First-principles data

| Compound | Symmetry | Case | Theory | Remark | Result |
|---|---|---|---|---|---|
| AlAs(110) surface without adsorbates | - | reaction Zn (adatom) + Al (top layer) → Zn (top layer) + Al (adatom) (an adatom's exchange into the top layer), cell cross-section 1.36 nm² parallel to the surface | r2SCAN+rVV10 | not checked against measurements | activation energy barrier (Ea) 1.56 eV; Ea,rev 0.69 eV |
| Bi at the Σ17 (410)[001] symmetric tilt grain boundary in fcc Cu | - | one solute atom per 0.79 nm² | RPBE | only its sign in r2SCAN was checked against measurements | Rice-Wang ΔW_sep per solute, no solute migration to a better surface site after cleavage (< 0 embrittling) -0.74 eV |
| β-trisilicon tetranitride | - | Sb atom occupying a N lattice site, charge -1, spin 1/2, on the N site with 3 Si at a mean 1.74 Å, about Cs symmetry, nucleus: Si with 4 N at 1.68 to 1.75 Å, 3.1 Å from the atom with the most spin, mean of 2 alike | DD-PBE0 on HSE06 geometries | this charge is never the stable one; the isotropic part lacks core polarization | isotropic hyperfine constant a(²⁹Si) -103 MHz; silicon-29 dipolar hyperfine coupling constant (A∥ − A_iso)/2 -5.65 MHz |
| 4H-carborundum | P6_3mc | Pd atom occupying a Si lattice site, hexagonal Si site, spin moment 2 μB in charge state 0 and 3 μB in charge state -1 | r2SCAN | such energies were too low in their lab check | vertical photoluminescence energy for electron capture at charge 0 1.12 eV; optical ionization energy (vertical) for electron detrapping from charge -1 1.63 eV; vertical photoluminescence energy for hole capture at charge -1 0.98 eV; vertical photoionization energy for hole emission from charge state 0 1.48 eV |
| quartz (silicon(IV) oxide) | P3_221 | Sn atom occupying a Si lattice site paired with a vacancy on the O sublattice, overall spin moment 1 μB when the defect charge is -1, 0 μB when it is -2 | HSE06 | the same atoms are lower as another defect; such barriers missed their lab check, and real ones can be far lower | Eb,n (classical, CC diagram, q = -1 before capture) 0.07 eV; nonradiative electron capture barrier in the Marcus approximation, charge state -1 before capture 0.06 eV |
| InGaZnO4 quenched into the amorphous state at 3 K ps⁻¹ | - | O atom (bonded to 2 In and 1 Ga; 3.36 Å from the defect) at interstitial H (charge -1; as H on metal; nearest metals In at 1.8 Å, Ga at 1.9 Å, Ga at 2.5 Å, Ga at 2.8 Å and In at 3.8 Å) | LAK on r2SCAN geometries | such values missed their lab check; a learned potential made the glass; usually not the lowest form at this charge; includes a lasting rearrangement of the glass | ¹⁷O quadrupolar coupling constant C_Q 5.00 MHz |
| B-substituted wurtzite GaN (8.33% cation-site substitution) | - | uniform switching path through layered-hexagonal, (0001) film, ε_biax = -3%, one quasirandom Ga44B4N48 cell | r2SCAN | - | ferroelectric polarization Ps along c, half of the total reversal 2P_s 149.6 μC/cm2 |
| amorphous In-Ga-Zn oxide (In:Ga:Zn = 2:1:1) | - | O atom (bonded to 4 In at 2.16 to 2.40 Å), defect-free, quenched sample 4 | LAK on r2SCAN geometries | such values missed their lab check; a learned potential made the glass | ¹⁷O quadrupolar coupling constant C_Q -2.36 MHz |
| bare C54-TiSi2(001) | - | C atom (bonded to 3 H and C; C-C 1.50 Å) of intact adsorbed acetylacetone (enol), coverage 0.64 per nm² | r2SCAN ΔSCF on r2SCAN+rVV10 geometries | its lab check passed, but had no case like this; the thin slab distorts; the surface is metastable, as it has a lower form; the hole is probably overscreened in this small cell; a charge-transfer final state, so the main line may lie higher | C 1s BE (vs. EF, one-point calibration to experiment) 285.72 eV |
| titanium(III) nitride (TiN) | Fm-3m | Zn atom occupying a N lattice site, chemical-potential range limited by precipitation of the pure elements or by vacancies forming spontaneously, without other compounds as competing phases | optB86b-vdW on r2SCAN geometries | not checked against measurements | solution energy of Zn under Ti-rich conditions, relative to bulk Zn 4.12 eV; solution energy of Zn under N-rich conditions, relative to bulk Zn 6.64 eV |
| elementary step Mo(CH2CHCCH2)* + * → Mo* + CH2CHCCH2* on Mo(110) | - | - | r2SCAN+rVV10//rev-vdW-DF2 | the same calculation in rev-vdW-DF2 missed its lab check; a bond is so stretched that an adsorbate may be little more than its pieces | activation energy from the adsorbed reactant 0.26 eV |
| gaseous Ru(dmpd)2 | - | name: bis(2,4-dimethylpentadienyl)ruthenium | ωB97M-V without VV10//ωB97X-D3(BJ) | - | net dipole moment 1.96 D |
| neutral complex [Mg(C3H2O4)(H2O)4] in water | - | octahedral, singlet, ligand bound by 2 carboxyl O; ligand, in any protonation state: malonate | B3LYP-D4/C-PCM with no outer waters | - | shortest Mg–ligand bond distance among the carboxyl O donors 2.018 Å; maximum bond length d(Mg–O) to the ligand's carboxyl oxygen 2.025 Å; d_min(Mg–OH2) 2.098 Å; max. magnesium–water bond length r(Mg–Ow) 2.121 Å |
| CH2CH2CH2CH2CH2CH2 ring adsorbed on the silicon-terminated (210) face of TiSi (axes ordered b < c < a) | - | - | rev-vdW-DF2 | - | ΔE_ZPE upon adsorption 0 eV; net QTAIM charge on the adsorbate -0.08 e; work function change upon adsorption at one adsorbate per 0.97 nm² -0.45 eV; highest harmonic vibrational frequency of the adsorbate 2964 cm-1 |
| gas-phase dissociative electron attachment e⁻ + BMe2(OSiMe3) → BMe2⁻ + OSiMe3 | - | - | ωB97M-V//ωB97X-D3(BJ) | not checked against measurements | thermochemical threshold at 0 K 6.41 eV |
| amorphous Al2O3 with 7.2 OH per 100 Å² of surface | - | reaction O-H* + MoO2Cl2 → O-MoO2Cl* + HCl at a full inhibitor layer of butanoic acid (bound by nPrCOOH + OH* → C4H7O2* + H2O; 4.5 per nm²), cell footprint 1.11 nm², gas pressure set to 10 Pa | transition-state theory on HSE06-D3(BJ)//r2SCAN+rVV10 | not checked against measurements; from a constrained structure, not a true saddle; one patch of a glass that a learned potential made; the constraint may raise the top; the slab has a lower form; the true top may be higher; with estimated vibrations | lg(r_net / s⁻¹) per site, competing pathways excluded, T = 250 °C -19.2; lg(r_net / s⁻¹) per site, competing pathways excluded, T = 400 °C -15.0; lg(r_net / s⁻¹) per site, competing pathways excluded, T = 550 °C -12.3 |